crystal & space group & method & bulk modulus K [GPa] \\
\hline
Rh$_{3}$PtAl$_{4}$ & P4/mmm, no. 123 & PBEsol & 209 \\